Calculated properties

YRh2Si in Fm-3m | r2SCAN | magnetic moment: 0.19 μB per atom
Na$_3$V$_3$O$_8$ in No. 147 | r²SCAN+U | magnetic moment: 0.00 μB per atom
ordered In$_{0.5}$Al$_{0.5}$Sb in No. 160 | HSE06 | magnetic moment: 0.00 μB per atom
ErNiSn in No. 62 | r2SCAN (remark: 4f moments left out) | magnetic moment: 0.00 μB per atom
Zr3Co3Sb3H2 in P-62m | r2SCAN | magnetic moment: 0.18 μB per atom
SrPdTeO6 in P-31c | r²SCAN+rVV10 | magnetic moment: 0.00 μB per atom
NbMo$_4$ in No. 166 | r2SCAN | magnetic moment: 0.00 μB per atom
BaMg$_3$GeN$_4$ in No. 8 | r2SCAN | magnetic moment: 0.00 μB per atom
ordered ZnTe$_{0.8}$S$_{0.2}$ in No. 160 | r2SCAN | magnetic moment: 0.00 μB per atom
sodium sulphate-V | r2SCAN | magnetic moment: 0.00 μB per atom
ScMn$_2$B$_4$ in No. 71 | r2SCAN | magnetic moment: 0.00 μB per atom
Tc$_3$Ru in No. 221 | r2SCAN | magnetic moment: 0.00 μB per atom